InBi4Se7 (P-3m1), +2% biaxial strain in the (0001) plane; optB86b-vdW (remark: doubtful: the average over energy may be far from the value at the Fermi level itself, and can even change the other way); DOS within ~0.4 eV of EF 0.252 states/eV per atom
Sr3Cu2Zn2As4 (P-3m1), -1.2% biaxial strain in the (0001) plane; PBEsol; DOS within ~0.4 eV of EF 0.118 states/eV per atom; strain-induced change in total energy 3.225 meV atom⁻¹; average in-plane stress (tensile positive) -1.841 GPa
Ca2P3Pd2Pt2 (No. 119); PET-MAD-S 1.6 (machine-learned potential) (remark: without LO-TO splitting); highest optical phonon frequency at Γ 387 cm⁻¹
Cd2Mg2Sr (No. 139); HSE06; volume 28 Å³ per atom